DFT results

1. InScN$_2$ in P3m1, ε$_{biaxial}$ = -1%, strain plane (0001): revPBE computed width of the largest electronic gap close to E$_F$ 1.650 eV, computed HOMO-LUMO gap 1.650 eV
2. SnPtS$_2$Se$_2$ in P2/m, neutral missing Se atom, 24-atom cell, μ$_i$ = μ$_i$(pure element): vdW-DF-cx (remark: doubtful: it includes the strain energy of another functional's geometry) formation enthalpy 2.05 eV
3. Cd2Zn2S3Se in P3m1: PBE0@PBE computed width of the largest electronic gap close to E$_F$ 2.428 eV, computed HOMO-LUMO gap 2.428 eV
4. Cd$_3$ZnS$_2$Se$_2$ in P3m1, neutral Cd on the Se site (next to 1 Cd and 3 Zn), supercell of 32 atoms: HSE06@PBE computed width of the largest electronic gap close to E$_F$ 1.224 eV, computed HOMO-LUMO gap 0.409 eV